hybrid DFT (HSE06) predicts that the (010) surface of Ga6P2As3Sb (Cm) (17.9 Å film) has an EA of 3.6 eV.
DFT (r2SCAN) gives the (010) surface of Ga5PAs3Sb (Cm) (6.0 Å film) an EA of 4.8 eV.
DFT-PBEsol predicts that the (010) surface plane of HfTiSi2O8 (Immm, #71) (thickness t = 9.4 Å) has an EA of 6.6 eV.
optPBE-vdW gives the (100) surface plane of Al3PAs2 (C2, #5) (thickness t = 5.9 Å) an EA of 5.1 eV.
DFT-PBEsol predicts that a two-dimensional crystal of SbSeCl has an EA of 4.8 eV.
r2SCAN+rVV10 predicts that a sheet of Pt3SSe2Te3 (Cm) (1 layer) (remark: doubtful) has an EA of 5.0 eV.
DFT-PBEsol predicts that the (11-20) surface plane of BiGaO3 (R-3, #148) (thickness t = 5.2 Å) has an EA of 3.4 eV.
DFT (r2SCAN) gives a neutral tellurium vacancy (site 2 of 2) in a sheet of silicon ditelluride (cell size N_atoms = 24) an EA of 3.7 eV.
DFT-PBEsol gives the (110) surface plane of ordered In0.5Ga0.5Bi (I-42d, #122) (thickness t = 4.6 Å) an EA of 3.8 eV.
hybrid DFT (HSE06) gives the (001) surface plane of nickel(II) metavanadate (C2/c, #15) (thickness t = 5.3 Å) an EA of 5.5 eV.
rVV10 gives a two-dimensional crystal of chlorothiodithiazyl chloride (P21, #4) (3 monolayers) (remark: doubtful) an EA of 4.9 eV.
DFT (LDA) predicts that the (11-20) surface plane of MgCd3SeTe3 (P3m1, #156) (thickness t = 11.3 Å) has an EA of 4.1 eV.
DFT-PBEsol predicts that the (11-20) surface plane of ordered Cd0.25Zn0.75S (R3m, #160) (thickness t = 3.9 Å) has an EA of 3.5 eV.
r2SCAN+rVV10 gives the (010) surface plane of caesium tribromide (Pnma, #62) (thickness t = 16.4 Å) an EA of 3.8 eV.
DFT-PBEsol gives the (11-20) surface of wurtzite MgS (P63mc) (10.1 Å film) an EA of 3.1 eV.
HSEsol+SOC gives the (010) surface plane of lanthanum orthoniobate (P2/c, #13) (thickness t = 17.0 Å) an EA of 2.9 eV.
hybrid DFT (HSE06) predicts that the (11-20) surface of YScAl2N4 (R3m) (6.2 Å film) has an EA of 1.9 eV.
r2SCAN+rVV10 predicts that the (110) surface plane of Rb2PdCl3I (Amm2, #38) (thickness t = 8.2 Å) has an EA of 3.9 eV.
mBEEF predicts that a sheet of NpO2F2 (R-3m) (2 layers) has an EA of 7.5 eV.
DFT (r2SCAN) predicts that the (100) surface plane of Cd2ZnS2Te (Imm2, #44) (thickness t = 4.1 Å) has an EA of 3.4 eV.
DFT-PBEsol gives a two-dimensional crystal of Bi2Sb2Ga2Te9 an EA of 4.3 eV.
optB86b-vdW predicts that selenium substituting for sulfur in a sheet of zirconium disulphide (x_Se = 3.12%) has an EA of 5.4 eV.
hybrid DFT (HSE06) gives a two-dimensional crystal of GST-124 (R3m, #160) (1-layer) (remark: doubtful) an EA of 4.7 eV.
r2SCAN+SOC predicts that the (100) surface plane of LaCuS2 (Pnma, #62) (thickness t = 7.2 Å) has an EA of 3.0 eV.